Simulation summary

stannite CdCu$_2$GeS$_4$ by r2SCAN => hole mass (harmonic mean over directions) 0.361 m_e
Sn2GeS2Se4 (C2/m) by SCAN+rVV10 => hole mass (harmonic mean over directions) 0.533 m_e
tetragonal Sc$_4$YN$_5$ (I4/m, #87) by r2SCAN => hole mass (harmonic mean over directions) 0.357 m_e
orthorhombic Ba$_2$SiTe$_4$ (Ama2, #40) by SCAN (remark: doubtful) => hole mass (harmonic mean over directions) 1.398 m_e
monoclinic Zn$_5$MgSTe$_2$Se$_3$ (Pm, #6) by PBEsol => hole mass (harmonic mean over directions) 0.239 m_e, energy of mixing from MgZn5SSe5 and MgZn5STe5 in the Pm structure 1.997 meV/atom
triclinic Al$_2$Ga$_2$HgMgS$_6$Se$_2$ (P1, #1) by WC (remark: doubtful) => hole mass (harmonic mean over directions) 0.529 m_e
CdSbSe2I (C2/m) by r2SCAN => hole mass (harmonic mean over directions) 0.850 m_e
monoclinic Bi$_4$HgZnRb$_4$Cs$_4$ (C2/m, #12) by HSE06 (remark: doubtful) => hole mass (harmonic mean over directions) 1.210 m_e